DFT results

Compound & Method & Interfacial binding energy (Eb) [meV/Å^2] & vdW gap width [Å] & Interface dipole energy [eV] \\
\hline
PdSe2/MoSSe heterobilayer & r²SCAN+rVV10 & 16.1 & 3.37 & 0.0322 \\
TiNBr/SnS2 heterobilayer & r²SCAN+rVV10 & 11.4 & 3.43 & -0.0219 \\